First-principles data

BaMoO4 [C2/m], (001) surface, ending in O (out of BaO3) over O, from the bulk band edges by HSE06 → IP 8.61 eV